{"formula": "B3N2P", "sg": "C222, no. 21", "case": "O atom occupying a N lattice site (site 3 of 3), 1-in-8 replacement", "xc": "DFT-HSE06", "calculated maximum gap around the Fermi energy [eV]": 1.575, "calculated highest occupied to lowest unoccupied eigenvalue gap [eV]": 1.575, "net spin magnetisation per cell [Bohr magnetons]": 1, "largest local magnetic moment (spin contribution) [Bohr magnetons]": 0.182}
{"formula": "P2S6Zr", "sg": "P4_2/m, no. 84", "case": "C atom occupying a P lattice site, 1-in-8 replacement", "xc": "DFT-PBEsol", "calculated maximum gap around the Fermi energy [eV]": 1.411, "calculated highest occupied to lowest unoccupied eigenvalue gap [eV]": 0.000}
{"formula": "CuAu-ordered AlCuS2", "case": "O atom occupying a S lattice site, 1-in-32 replacement", "xc": "DFT-r2SCAN", "calculated maximum gap around the Fermi energy [eV]": 1.848, "calculated highest occupied to lowest unoccupied eigenvalue gap [eV]": 1.848, "lab value": "undoped AlCuS2 (chalcopyrite, I-42d): band gap = 3.49 eV (300 K, direct, electroreflectance)"}
{"formula": "F6Fr2GaRb", "sg": "Fm-3m, no. 225", "case": "Ge atom occupying a Ga lattice site, 1-in-4 replacement", "xc": "DFT-r2SCAN", "calculated maximum gap around the Fermi energy [eV]": 4.721, "calculated highest occupied to lowest unoccupied eigenvalue gap [eV]": 0.546}